Compound; System; Theory; Remark; Kinetic energy of the slab (at 558.6 fs) [eV]
silicon (100) (clean p(2×2) buckled-dimer starting surface, added chlorine coverage 10.2 nm⁻²); one impact of a neutral 25 eV Kr atom, incident along the normal, on a line that passes 1.55 Å from Cl 0.7 Å below the top and 1.81 Å from Cl 1.9 Å below the top, slab at 0 K, depths below the host's highest atom, negative above it; r2SCAN molecular dynamics; one trajectory, not a mean; 5.81